Compound	Space group	Case	Theory	Remark	Result
Nb₃W₄	#166	neutral Nb-on-W antisite defect (next to 4 Nb and 4 W), 28-atom cell	DFT-PBEsol	-	density of electronic states g(E) within roughly 0.4 eV on either side of the Fermi level 0.602 states/eV per atom
Sc₃Zn₄Si₂	#189	(101̄0) surface, 16.7 Å film	hybrid DFT (HSE06)	-	WF 3.38 eV
MgMnSn	#129	substitutional Cd impurity at the Mg site, 1 in 8	DFT (r2SCAN)	-	cell parameter a 4.319 Å; unit-cell parameter c 6.830 Å; average nearest-neighbor distance at the 9-coordinate dopant site 3.044 Å; relative change in volume per atom 0.166 %
Cd5Hg3Se2Te6	Pmm2	Sb substituting for Te (site 2 of 4), 1 in 12	AM05	-	calculated highest occupied to lowest unoccupied eigenvalue gap 0.000 eV
PdP2S6	C2	sheet, 1 layer	rev-vdW-DF2	-	calculated bandgap 0.84 eV
Rb2LiVS4	Fddd	(010) surface, 16.3 Å film	DFT-PBEsol	-	E_surf 0.23 J/m2
TeO₂	#46	(010) surface, 13.1 Å film	MACE-MPA-0 (machine-learned potential)	-	E_surf 0.33 J/m2
SnTaNbO6	Cm	-	DFT (LDA)	-	electron effective mass m* 1.00 m_0
antifluorite Li2S	Fm-3m	(110) surface, 12.0 Å film	WC	doubtful: it includes the strain energy of another functional's geometry	E_surf 0.57 J/m2
Mn₄FeNi₅	#123	(101) surface, 10.7 Å film	r²SCAN+rVV10	-	density of electronic states g(E) within roughly 0.2 eV on either side of the Fermi level 0.336 states/eV per atom; largest local spin magnetic moment μ_spin 4.148 Bohr magnetons
TaMoSe2Te2	P3m1	-	rVV10	doubtful	largest local spin magnetic moment μ_spin 0.154 Bohr magnetons
Sc₄CoCu₃	#123	(110) surface, 11.2 Å film	DFT-PBEsol	-	density of electronic states g(E) within roughly 0.2 eV on either side of the Fermi level 0.841 states/eV per atom; largest local spin magnetic moment μ_spin 0.000 Bohr magnetons